Computed values

Crystal & Symmetry & Functional & Result \\
\hline
CuIr$_2$Ta & No. 139 & r²SCAN & plasma frequency ω$_p$ 5.73 eV; rms electron group velocity at E$_F$ 6.17 ×10⁵ m/s; resistivity–mean free path product (ρλ) 9.88 ×10⁻¹⁶ Ω m²; minimum plasma frequency 4.75 eV; maximum Drude plasma frequency 7.32 eV; resistivity–mean free path product along the best axis 6.38 ×10⁻¹⁶ Ω m² \\
Ga$_3$Pt$_4$ScCa$_2$ & No. 115 & r²SCAN & plasma frequency ω$_p$ 3.25 eV; rms electron group velocity at E$_F$ 4.41 ×10⁵ m/s; resistivity–mean free path product (ρλ) 21.2 ×10⁻¹⁶ Ω m²; minimum plasma frequency 2.59 eV; maximum Drude plasma frequency 3.54 eV; resistivity–mean free path product along the best axis 17.3 ×10⁻¹⁶ Ω m² \\
Sn$_2$Y & No. 65 & r²SCAN & plasma frequency ω$_p$ 4.48 eV; rms electron group velocity at E$_F$ 7.50 ×10⁵ m/s; resistivity–mean free path product (ρλ) 19.3 ×10⁻¹⁶ Ω m²; minimum plasma frequency 3.96 eV; maximum Drude plasma frequency 4.84 eV; resistivity–mean free path product along the best axis 16.8 ×10⁻¹⁶ Ω m² \\
IrIBr$_6$ & No. 12 & r2SCAN+rVV10 & plasma frequency ω$_p$ 1.77 eV; rms electron group velocity at E$_F$ 2.47 ×10⁵ m/s; resistivity–mean free path product (ρλ) 41.4 ×10⁻¹⁶ Ω m²; minimum plasma frequency 1.06 eV; maximum Drude plasma frequency 2.09 eV; resistivity–mean free path product along the best axis 31.1 ×10⁻¹⁶ Ω m² \\
Ir$_2$RuW & No. 63 & r²SCAN & plasma frequency ω$_p$ 4.80 eV; rms electron group velocity at E$_F$ 5.72 ×10⁵ m/s; resistivity–mean free path product (ρλ) 13.2 ×10⁻¹⁶ Ω m²; minimum plasma frequency 4.64 eV; maximum Drude plasma frequency 5.10 eV; resistivity–mean free path product along the best axis 11.1 ×10⁻¹⁶ Ω m² \\
Ca2Ag3Sn5 & Cmc21 & r²SCAN & plasma frequency ω$_p$ 3.14 eV; rms electron group velocity at E$_F$ 4.88 ×10⁵ m/s; resistivity–mean free path product (ρλ) 26.0 ×10⁻¹⁶ Ω m²; minimum plasma frequency 2.37 eV; maximum Drude plasma frequency 3.68 eV; resistivity–mean free path product along the best axis 19.9 ×10⁻¹⁶ Ω m² \\
CoFeScP$_2$ & No. 119 & r²SCAN & plasma frequency ω$_p$ 3.77 eV; rms electron group velocity at E$_F$ 3.90 ×10⁵ m/s; resistivity–mean free path product (ρλ) 14.5 ×10⁻¹⁶ Ω m²; minimum plasma frequency 3.26 eV; maximum Drude plasma frequency 4.62 eV; resistivity–mean free path product along the best axis 10.9 ×10⁻¹⁶ Ω m² \\
TlAgCa & No. 187 & r²SCAN & plasma frequency ω$_p$ 5.15 eV; rms electron group velocity at E$_F$ 7.59 ×10⁵ m/s; resistivity–mean free path product (ρλ) 15.3 ×10⁻¹⁶ Ω m²; minimum plasma frequency 4.72 eV; maximum Drude plasma frequency 5.91 eV; resistivity–mean free path product along the best axis 13.6 ×10⁻¹⁶ Ω m² \\
La8RhGa2 & C2/m & r²SCAN & plasma frequency ω$_p$ 2.18 eV; rms electron group velocity at E$_F$ 2.51 ×10⁵ m/s; resistivity–mean free path product (ρλ) 27.8 ×10⁻¹⁶ Ω m²; minimum plasma frequency 2.11 eV; maximum Drude plasma frequency 2.30 eV; resistivity–mean free path product along the best axis 25.9 ×10⁻¹⁶ Ω m² \\
PbCdLi$_2$ & No. 216 & r²SCAN & plasma frequency ω$_p$ 2.91 eV; rms electron group velocity at E$_F$ 7.87 ×10⁵ m/s; resistivity–mean free path product (ρλ) 50.8 ×10⁻¹⁶ Ω m² \\
Al$_3$Ti$_{12}$Sb & No. 47 & r²SCAN & plasma frequency ω$_p$ 2.37 eV; rms electron group velocity at E$_F$ 1.96 ×10⁵ m/s; resistivity–mean free path product (ρλ) 19.3 ×10⁻¹⁶ Ω m²; minimum plasma frequency 2.31 eV; maximum Drude plasma frequency 2.40 eV; resistivity–mean free path product along the best axis 18.7 ×10⁻¹⁶ Ω m² \\
Nb$_2$Ta$_5$Ti & No. 139 & r²SCAN & plasma frequency ω$_p$ 7.21 eV; rms electron group velocity at E$_F$ 5.10 ×10⁵ m/s; resistivity–mean free path product (ρλ) 5.17 ×10⁻¹⁶ Ω m²; minimum plasma frequency 7.14 eV; maximum Drude plasma frequency 7.34 eV; resistivity–mean free path product along the best axis 4.97 ×10⁻¹⁶ Ω m² \\